Simulation summary

Formula, Space group, Functional, Mean atoms-in-molecules (AIM) charge on Rb [e], Mean atoms-in-molecules (AIM) charge on S [e], Mean atoms-in-molecules (AIM) charge on O [e], Mean atoms-in-molecules (AIM) charge on F [e]
RbSO4F, P-1, r²SCAN, 0.93, 3.95, -1.16, -0.23